According to r2SCAN+rVV10, Cd6PdO8 (Fm-3m) has a density of 7.56 g cm⁻³, an energy relative to competing phases of 9 meV atom⁻¹ and a cohesive energy of the solid of 3.52 eV per atom.
According to r²SCAN, Mn2Pd6Cu (P42/mnm) has a total magnetic moment per atom of 0.00 μB/atom.
According to r²SCAN, ErAsTe (Pnma) (remark: 4f moments left out) has a total magnetic moment per atom of 0.00 μB/atom.
At the DD-RSH-CAM level, Pm2SeO6 (P21/c) (remark: 4f levels left out) shows a calculated DD-RSH-CAM minimum direct gap minus fundamental gap of 0.18 eV.
According to r2SCAN+rVV10, GeSb4Se7 (P-3m1) has a density of 5.84 g cm⁻³, an energy relative to competing phases of 24 meV atom⁻¹ and a cohesive energy of the solid of 3.09 eV per atom.
According to HSE, Cd15PdO8Te8 (C2) has a calculated Eg of 0.43 eV.
According to GGA-PBEsol, Hf27Zr26MoN54 (P-1) has an average volume per atom of 11.6 Å3/atom.
According to r²SCAN, Sr3Cu2In3 (Cmcm) has a bulk modulus B of 39 GPa.